Q: What does SCAN+rVV10 give for MoW3 (Immm) (+2% biaxial strain in the (010) plane, other dimensions held)?
A: The electronic DOS in a window of about ±0.2 eV centered on the Fermi energy is 0.456 states/eV per atom, the average Fermi velocity is 7.542 10⁵ m/s, the strain energy is 25.38 meV/atom and the half-trace of the in-plane stress tensor (compression negative) is 13.11 GPa.

Q: What does AM05 give for AlBAs2 (P-4m2) (+0.5% biaxial strain in the (001) plane)?
A: The strain energy is 0.463 meV/atom and the half-trace of the in-plane stress tensor (compression negative) is 0.819 GPa.

Q: What does DFT-r2SCAN give for SiCN<sub>2</sub> (Pmn2<sub>1</sub>, #31)?
A: The relative permittivity ε<sub>r</sub> (electronic contribution, averaged over directions) is 5.136 and the long-wavelength index of refraction (isotropic average) is 2.266.

Q: What does DFT-PBEsol give for RbNaZnO<sub>2</sub> (C2/c, #15) (remark: without LO-TO splitting)?
A: The ω<sub>max</sub>(Γ) is 513 cm-1.